Simulation summary

Boltzmann equation in PET-MAD, on a structure that the potential relaxed and DFT didn't run on Mg4Al2CN6 in R-3m, temperature: 300 finished: share of the lattice thermal conductivity that is tunnelling between modes at 300 K by the Boltzmann equation in a learned potential = 6.54 %, share of the heat-carrying phonons' scattering that is by four-phonon collisions at 300 K by the Boltzmann equation in a learned potential = 13.3 %, free path beyond which half of the heat is carried at 300 K by the Boltzmann equation in a learned potential = 9.4 nm, lattice thermal conductivity along a at 300 K by the Boltzmann equation in a learned potential = 9.33 W/(m K), lattice thermal conductivity along b at 300 K by the Boltzmann equation in a learned potential = 9.33 W/(m K), lattice thermal conductivity along c at 300 K by the Boltzmann equation in a learned potential = 5.20 W/(m K)
r2SCAN run on Ba4Ge2N6Sr (11-1) surface in Cc, #9 finished: surface energy = 0.67 J/m2
r²SCAN+U run on CsK2Mo6Na3O12 in P-3m1, #164 finished: largest atomic moment = 1.79 μB, magnetisation = 0.00 T, lead of parallel spins over the best other order = -59 meV per magnetic atom
r2SCAN run on TiNbC2 (titanium niobium carbide) in R-3m, #166, (10-14)-oriented surface finished: surface energy = 1.61 J/m2
HSE06 run on Ge2MgO5 in Pmma, #51 finished: formation energy = -2.00 eV/atom
r²SCAN+rVV10 run on Y3Ag3Sb4 in I-43d finished: formation energy = -0.73 eV/atom
r2SCAN run on β-MgMoO4 in C2/m, #12 finished: shear modulus = 34 GPa, Young's modulus = 92 GPa
r2SCAN run on NbNiOs intermetallic in Pnma, #62 finished: calculated band gap = 0.00 eV